First-principles data

1. antimony (0001) (R-3m)/ferric oxide (0001) (R-3c) stack: r²SCAN+rVV10 (remark: this method failed a lab check: work of separation) interface separation energy 0.63 J/m^2
2. ruthenium dioxide (100) (P4_2/mnm)/lanthanum oxytelluride (103) (I4/mmm) stack: r²SCAN+rVV10 (remark: this method failed a lab check: work of separation) interface separation energy 1.47 J/m^2
3. crystalline platinum/a-Al2O3 interface: r2SCAN (remark: a learned potential made the glass) Φm of the separated electrode 5.729 eV, unrelaxed work of separation 1.193 J/m^2
4. lanthanum gallate/YxBi1−xScO3 (x = 0.5) grown on Y0.5Bi0.5ScO3(001): a dielectric-dependent hybrid with spin–orbit coupling valence band offset Ev(LaGaO3) − Ev(Y0.5Bi0.5ScO3) -0.897 eV, calculated band gap Eg of LaGaO3 5.478 eV, calculated band gap Eg of Y0.5Bi0.5ScO3 4.198 eV